DFT results

Crystal  Space group  Theory  Directionally averaged hole effective mass (harmonic mean) [m_0]  GH [GPa]  Hill-averaged Young's modulus [GPa]  ν_VRH  Polycrystalline longitudinal sound velocity [km s⁻¹]
LuScTl2Se4  P2/m  r2SCAN  0.261  28.10  70.32  0.251  3.422